Relaxed structures from a DFT study of C on Si's site near the interface of SiO2 on the polar faces of 4H-SiC

They can include metastable forms and reference structures, such as a clean host or a free molecule. Learned potentials proposed many of the starting structures, and made any amorphous part.

A periodic cell (C183H16O126Si239, charge -2), relaxed in HSE06:
564
Lattice="10.6704 11.089 0 -11.524 11.089 0 -0.8096 0.6209 25.9901" pbc="T T T"
C 4.044 4.624 0.527
C 3.649 15.712 0.531
C 3.162 7.629 0.642
C 0.969 5.313 0.748
C -4.94 6.855 0.74
C 6.138 6.85 0.714
C -7.913 7.625 0.679
C -2.831 9.029 0.736
C 8.314 9.034 0.656
C 7.561 12.147 0.722
C -6.588 12.72 0.674
C 4.515 12.722 0.67
C 1.465 13.471 0.742
C -1.541 14.127 0.692
C 0.624 16.429 0.744
C -2.304 17.163 0.705
C 1.892 2.391 0.8
C -1.079 3.088 0.844
C -4.053 3.897 0.805
C -1.91 6.087 0.849
C 0.182 8.297 0.83
C -5.787 9.804 0.836
C 5.322 9.815 0.771
C -8.769 10.569 0.805
C 2.321 10.567 0.771
C -0.672 11.206 0.778
C 10.445 11.241 0.812
C -3.576 12.05 0.826
C -4.496 14.964 0.768
C -0.201 19.403 0.842
Si 2.753 5.855 1.186
Si 7.07 10.318 1.221
Si 3.193 13.987 1.24
Si 0.172 14.75 1.228
Si 2.284 16.92 1.186
Si 4.881 8.085 1.331
Si -7.891 13.984 1.259
Si -2.763 15.393 1.309
Si -5.783 16.201 1.289
Si 5.306 16.212 1.321
Si -3.651 18.415 1.265
Si 0.615 3.594 1.418
Si -2.358 4.338 1.424
Si -3.247 7.327 1.381
Si -6.221 8.076 1.374
Si -9.179 8.824 1.389
Si 1.895 8.83 1.355
Si -1.118 9.516 1.387
Si -4.066 10.302 1.361
Si -7.052 11.042 1.391
Si 4.045 11.039 1.361
Si -10.052 11.762 1.422
Si 1.026 11.769 1.378
Si -4.912 13.25 1.362
Si 6.182 13.264 1.353
Si -0.556 17.624 1.358
Si -1.519 20.598 1.373
Si -0.223 6.598 1.466
Si -1.886 12.48 1.475
Si 9.216 12.472 1.52
C 2.756 5.846 3.139
C 4.883 8.075 3.217
C 1.911 8.81 3.245
C 7.051 10.313 3.166
C 4.045 11.034 3.243
C 6.178 13.241 3.243
C -7.896 13.987 3.187
C 3.198 13.987 3.168
C 0.192 14.698 3.206
C -2.778 15.454 3.216
C -5.791 16.196 3.195
C 5.312 16.2 3.223
C 2.368 16.941 3.166
C -3.629 18.403 3.18
C 0.629 3.617 3.293
C -2.356 4.367 3.293
C -0.213 6.579 3.317
C -3.218 7.321 3.265
C -6.206 8.071 3.257
C -9.175 8.81 3.269
C -1.094 9.527 3.274
C -4.061 10.296 3.256
C -7.052 11.038 3.272
C -10.043 11.763 3.296
C 1.049 11.762 3.263
C -1.909 12.486 3.331
C -4.923 13.239 3.254
C -0.652 17.673 3.257
C -1.514 20.62 3.263
C 9.181 12.488 3.354
Si 2.353 4.129 3.835
Si 4.46 6.342 3.817
Si 6.612 8.568 3.798
Si 5.758 11.513 3.846
Si 2.762 12.271 3.848
Si -6.202 14.476 3.847
Si 4.884 14.475 3.844
Si 1.902 15.223 3.792
Si -1.063 15.936 3.84
Si -4.068 16.682 3.815
Si 1.075 18.149 3.838
Si 0.218 1.9 3.937
Si -0.645 4.851 3.91
Si -3.656 5.598 3.875
Si 1.506 7.079 3.86
Si -1.512 7.813 3.902
Si -4.501 8.568 3.874
Si -7.479 9.306 3.889
Si 3.616 9.31 3.862
Si 0.623 10.038 3.879
Si -2.36 10.767 3.904
Si 8.734 10.751 3.891
Si -5.344 11.521 3.882
Si -8.328 12.269 3.877
Si -0.209 13.01 3.894
Si -3.208 13.734 3.866
Si 7.876 13.727 3.9
Si 4.029 17.428 3.853
Si -1.928 18.889 3.856
Si 0.199 21.114 3.89
C 2.351 4.128 5.747
C 4.46 6.346 5.725
C 6.6 8.565 5.713
C 5.751 11.505 5.747
C 4.891 14.47 5.749
C 1.918 15.213 5.725
C -1.075 15.941 5.744
C -4.074 16.689 5.723
C 1.069 18.163 5.746
C 0.206 1.901 5.811
C -0.648 4.853 5.788
C -3.649 5.598 5.766
C -6.63 6.346 5.757
C 1.501 7.077 5.757
C -1.507 7.811 5.786
C -4.501 8.564 5.768
C -7.481 9.306 5.783
C 3.614 9.306 5.76
C 0.627 10.033 5.778
C -2.365 10.761 5.789
C 8.729 10.757 5.777
C -5.348 11.51 5.774
C -8.332 12.264 5.779
C 2.764 12.262 5.757
C -0.218 12.991 5.786
C -3.22 13.729 5.76
C 7.874 13.724 5.782
C -6.205 14.473 5.751
C -1.937 18.9 5.755
C 0.199 21.121 5.786
Si -2.786 15.456 6.348
Si -5.783 16.204 6.346
Si -0.641 17.666 6.347
Si -3.651 18.417 6.34
Si 0.648 3.631 6.387
Si -2.365 4.363 6.38
Si 2.772 5.848 6.382
Si -0.209 6.583 6.375
Si -3.226 7.329 6.375
Si -6.206 8.066 6.388
Si 4.896 8.069 6.354
Si 1.914 8.804 6.386
Si -1.08 9.539 6.399
Si -4.073 10.282 6.402
Si 7.021 10.275 6.381
Si -7.052 11.028 6.401
Si 4.043 11.029 6.38
Si -10.036 11.757 6.408
Si 1.059 11.765 6.391
Si -1.935 12.494 6.372
Si 9.155 12.484 6.384
Si -4.927 13.233 6.373
Si 6.161 13.226 6.373
Si -7.901 13.984 6.391
Si 3.185 13.985 6.375
Si 0.216 14.722 6.359
Si 5.307 16.2 6.369
Si 2.338 16.931 6.371
Si 1.484 19.883 6.387
Si -1.511 20.618 6.388
C 0.22 14.722 8.248
C -2.789 15.451 8.238
C -5.791 16.205 8.236
C -0.637 17.673 8.235
C -3.659 18.424 8.225
C 0.651 3.63 8.266
C -2.361 4.358 8.26
C -5.366 5.111 8.253
C 2.766 5.845 8.282
C -0.206 6.585 8.253
C -3.229 7.334 8.251
C -6.206 8.067 8.282
C 4.893 8.068 8.257
C -9.186 8.798 8.283
C 1.912 8.801 8.28
C -1.081 9.539 8.287
C -4.077 10.283 8.296
C 7.017 10.28 8.279
C -7.057 11.024 8.298
C 4.039 11.024 8.282
C -10.04 11.761 8.299
C 1.056 11.763 8.288
C -1.943 12.486 8.252
C 9.154 12.48 8.26
C -4.936 13.22 8.26
C 6.157 13.215 8.26
C -7.904 13.978 8.292
C 3.189 13.977 8.281
C 2.335 16.932 8.278
C -1.51 20.625 8.279
Si -1.052 3.105 8.849
Si -1.928 6.116 8.828
Si -1.48 14.2 8.836
Si 6.568 14.946 8.836
Si -4.525 14.952 8.825
Si -2.357 17.207 8.81
Si 1.059 5.349 8.91
Si -4.929 6.832 8.893
Si -7.906 7.565 8.915
Si 3.195 7.57 8.909
Si 0.204 8.305 8.899
Si -2.795 9.049 8.905
Si -5.783 9.787 8.927
Si 5.312 9.786 8.912
Si -8.761 10.523 8.916
Si 2.336 10.528 8.907
Si -11.758 11.265 8.904
Si -0.66 11.272 8.9
Si -3.643 12.012 8.911
Si 7.45 12.006 8.909
Si -6.634 12.744 8.94
Si 4.457 12.743 8.932
Si -9.608 13.491 8.925
Si 1.485 13.495 8.913
Si -7.482 15.701 8.913
Si 3.608 15.698 8.912
Si 0.627 16.438 8.898
Si -5.354 17.923 8.876
Si -0.227 19.389 8.891
Si -3.225 20.135 8.891
C -1.042 3.092 10.711
C -1.931 6.121 10.676
C -1.47 14.185 10.701
C -4.539 14.939 10.679
C 6.558 14.935 10.687
C -2.36 17.211 10.662
C 1.055 5.343 10.82
C -4.929 6.83 10.789
C -7.903 7.567 10.822
C 3.196 7.569 10.817
C 0.197 8.297 10.79
C -2.8 9.047 10.8
C -5.785 9.786 10.832
C 5.311 9.785 10.82
C -8.767 10.524 10.806
C 2.33 10.527 10.799
C -11.764 11.274 10.797
C -0.666 11.277 10.794
C -3.643 12.014 10.825
C 7.452 12.011 10.822
C -9.613 13.499 10.832
C 1.482 13.501 10.823
C -7.482 15.7 10.822
C 3.612 15.698 10.822
C 0.626 16.433 10.812
C -5.356 17.921 10.777
C -0.232 19.384 10.785
C -3.228 20.135 10.79
C -6.641 12.741 10.871
C 4.454 12.74 10.865
Si -2.363 4.353 11.089
Si -2.79 15.445 11.081
Si -1.51 1.424 11.449
Si -5.325 5.092 11.385
Si 2.768 5.845 11.448
Si -0.255 6.562 11.394
Si -3.213 7.3 11.386
Si -9.2 8.799 11.413
Si 1.9 8.802 11.411
Si -1.082 9.545 11.39
Si -4.075 10.283 11.438
Si 7.02 10.28 11.433
Si -10.051 11.764 11.404
Si 1.046 11.768 11.398
Si -1.935 12.518 11.445
Si -4.916 13.257 11.446
Si 6.179 13.252 11.446
Si 0.177 14.713 11.445
Si -5.75 16.184 11.38
Si 2.337 16.932 11.447
Si -0.684 17.65 11.385
Si -3.64 18.389 11.376
Si -1.511 20.63 11.387
Si 0.606 3.621 11.454
Si -6.196 8.061 11.462
Si 4.903 8.061 11.455
Si -7.074 11 11.48
Si 4.023 10.999 11.473
Si -7.921 13.992 11.498
Si 3.173 13.992 11.493
C -2.359 4.337 12.813
C -2.785 15.427 12.806
C -5.281 5.081 13.265
C -0.285 6.531 13.295
C -3.196 7.268 13.281
C -9.221 8.795 13.289
C 1.878 8.797 13.286
C -1.082 9.558 13.26
C -4.078 10.281 13.328
C 7.017 10.279 13.325
C -10.05 11.766 13.262
C 1.048 11.768 13.256
C -5.706 16.171 13.262
C -0.714 17.619 13.288
C -3.624 18.357 13.273
C -1.51 20.645 13.258
C -1.517 1.449 13.428
C 0.561 3.624 13.406
C 2.783 5.859 13.354
C -6.18 8.055 13.405
C 4.918 8.054 13.399
C -7.08 10.981 13.404
C 4.018 10.979 13.399
C -1.943 12.541 13.424
C -4.903 13.269 13.379
C 6.193 13.266 13.379
C 0.135 14.715 13.4
C 2.355 16.947 13.353
C -7.944 14.011 13.464
C 3.153 14.011 13.459
Si -0.905 4.791 13.84
Si -3.46 5.435 13.787
Si -1.502 7.814 13.84
Si -1.331 15.881 13.834
Si -3.886 16.525 13.782
Si -1.93 18.901 13.836
Si -2.743 2.88 13.869
Si -6.545 6.297 13.915
Si 4.554 6.297 13.915
Si 1.421 7.073 13.888
Si -10.483 10.044 13.876
Si 0.617 10.047 13.874
Si -2.369 10.774 13.926
Si 8.726 10.77 13.926
Si -3.168 13.971 13.866
Si 0.991 18.16 13.886
Si 0.221 1.871 13.987
Si 2.241 4.198 14.038
Si -4.435 8.526 13.955
Si 6.662 8.524 13.951
Si -7.545 9.215 14.03
Si 3.554 9.214 14.028
Si -5.357 11.521 13.964
Si 5.739 11.519 13.963
Si -8.368 12.236 13.963
Si 2.731 12.236 13.955
Si -0.205 12.963 13.983
Si -6.176 14.506 13.957
Si 4.919 14.503 13.954
Si 1.814 15.286 14.037
C -2.378 4.405 15.129
C -2.804 15.496 15.123
H 1.263 7.147 15.335
H 0.828 18.23 15.333
O -6.313 6.16 15.544
O 4.784 6.161 15.544
O -1.558 7.942 15.47
O -10.437 10.209 15.521
O 0.664 10.215 15.518
O -1.988 19.025 15.467
O 0.416 1.653 15.649
O -4.107 8.558 15.586
O 6.988 8.553 15.582
O -7.779 8.941 15.648
O 3.321 8.933 15.646
O -2.363 10.507 15.557
O 8.732 10.5 15.557
O -5.471 11.539 15.58
O 5.625 11.538 15.58
O -8.586 12.112 15.592
O 2.516 12.116 15.584
O -0.008 12.749 15.643
O -6.014 14.722 15.586
O 5.08 14.718 15.585
O 1.97 4.49 15.652
O 1.547 15.576 15.652
Si -2.612 8.997 16.121
Si -3.041 20.079 16.121
H -2.396 4.444 16.214
Si -10.011 11.626 16.215
Si 1.09 11.635 16.209
H -2.821 15.536 16.209
Si -6.354 16.003 16.515
Si 4.742 16 16.511
H -0.734 1.766 17.07
Si 2.379 5.133 17.092
O 2.428 6.747 17.087
Si -8.035 8.247 17.107
Si 3.057 8.245 17.108
Si -5.327 11.846 17.145
Si 5.754 11.848 17.146
H -1.161 12.865 17.098
Si 1.955 16.224 17.09
O 2.009 17.839 17.077
O -4.1 12.874 17.326
O 6.99 12.862 17.34
O -7.667 15.651 17.387
O 3.433 15.653 17.389
O -4.852 5.28 17.651
O -2.355 8.928 17.688
O -6.666 12.553 17.736
O 4.418 12.575 17.722
O -5.281 16.37 17.656
O -2.786 20.009 17.689
O -6.583 8.195 17.797
O 4.507 8.191 17.804
O -9.904 11.478 17.817
O 1.203 11.495 17.808
O -1.109 1.543 17.93
O -5.054 10.411 17.858
O 6.018 10.416 17.866
O 2.051 9.098 18.045
O -1.541 12.628 17.951
O -9.042 9.088 18.055
O 1.485 4.59 18.325
O 1.062 15.701 18.329
Si -2.951 13.231 18.408
Si 8.156 13.236 18.393
O -2.416 3.77 18.511
Si -5.539 9.079 18.643
O -2.842 14.85 18.559
O -2.181 6.46 18.709
Si 5.544 9.079 18.652
O -2.612 17.547 18.723
Si -2.726 7.973 18.934
Si -9.644 10.306 18.937
Si 1.446 10.318 18.925
Si -3.16 19.058 18.939
O -4.336 8.078 19.039
O -4.768 19.177 19.046
Si -7.007 13.307 19.136
Si 4.076 13.319 19.129
Si -5.257 5.04 19.243
O -8.569 13.695 19.267
O 2.521 13.723 19.282
Si -5.681 16.127 19.252
O -6.079 14.575 19.4
O 5.014 14.58 19.406
Si -2.441 5.058 19.493
Si -2.865 16.15 19.529
O 0.035 10.013 19.634
Si 1.849 3.709 19.654
Si 1.408 14.824 19.667
H -6.74 17.022 19.708
H 4.365 17.033 19.708
O -0.373 21.082 19.67
O -3.401 12.494 19.772
O 7.748 12.536 19.788
O -6.253 9.564 19.991
O 4.831 9.564 20
O -3.918 5.227 20.13
O -8.609 10.65 20.15
O 2.477 10.658 20.143
O -4.35 16.328 20.14
O 0.489 3.004 20.181
O 0.048 14.124 20.177
O -2.054 8.563 20.259
O -6.599 12.252 20.273
O 4.493 12.254 20.251
O -2.488 19.653 20.265
O -1.366 4.819 20.663
Si -7.065 10.769 20.675
Si 4.019 10.778 20.67
O -1.777 15.946 20.692
Si -1.025 9.676 20.81
Si -1.452 20.75 20.829
O 2.397 4.647 20.88
O 1.943 15.766 20.9
Si -0.55 3.572 21.305
O -1.888 10.944 21.298
O 9.22 10.943 21.306
Si -2.897 12.218 21.283
Si 8.217 12.221 21.3
Si -0.992 14.668 21.322
O -2.016 13.505 21.689
O -1.571 2.419 21.763
O 1.026 6.683 21.767
O 0.478 17.699 21.869
O -0.232 9.012 22.052
O -0.691 20.064 22.088
Si 1.62 5.231 22.189
O -6.631 10.687 22.223
O 4.447 10.717 22.219
O -4.217 11.965 22.193
O 6.871 12.004 22.18
Si 1.164 16.27 22.246
O 0.378 4.202 22.486
O -0.038 15.208 22.526
Si 0.186 7.639 22.769
Si -0.237 18.737 22.859
Si 5.627 11.44 23.095
Si -5.502 11.504 23.084
O -1.141 6.816 23.232
O 2.475 5.473 23.532
O 2.083 16.519 23.549
O -1.534 17.889 23.524
O -6.317 12.632 23.866
O 4.853 12.55 23.966
O -3.583 15.188 23.972
O 1.127 7.917 24.054
O 0.757 19.011 24.081
O -2.311 4.534 24.162
O 6.188 10.414 24.168
O -7.469 14.763 24.234
O 3.746 14.76 24.24
O -6.043 5.992 24.334
O -7.153 8.198 24.313
O -4.41 8.213 24.338
O 3.896 8.181 24.277
O 2.341 10.115 24.344
O -4.978 10.571 24.272
O 8.546 10.809 24.342
O -1.837 13.108 24.299
O -6.527 17.062 24.329
O -4.882 19.204 24.344
O -1.166 2.231 24.425
O -8.728 10.116 24.385
O -2.398 10.36 24.377
O -11.109 11.266 24.392
O -0.021 11.279 24.358
O -8.907 12.661 24.406
O 2.226 12.662 24.376
C -2.349 18.371 24.411
O -2.568 19.605 24.381
Si -1.513 5.924 24.518
Si -7.891 16.234 24.629
Si 3.256 16.224 24.645
Si 5.263 7.484 24.839
Si -8.636 8.572 24.838
Si 2.417 8.568 24.783
Si 7.489 9.562 24.751
Si -7.452 13.28 24.781
Si 3.679 13.265 24.785
Si -5.782 7.505 24.865
Si -3.794 9.666 24.868
Si 1.479 11.335 24.918
Si -1.504 11.663 24.901
Si 9.65 11.782 24.939
Si -2.976 14.158 24.923
Si -9.608 11.322 24.957
Si -2.266 3.2 25.107
O -2.823 17.536 25.25
O -0.107 5.68 25.327
O 7.088 13.263 25.35
O -2.516 6.827 25.413
O -4.066 12.915 25.438
H 0.609 14.064 25.635
H 0.995 3.013 25.697
H -4.828 4.518 25.701
H -0.651 8.872 25.726
H -6.595 10.443 25.733
H 4.478 10.431 25.667
H -5.236 15.552 25.658
H -0.962 20.05 25.744
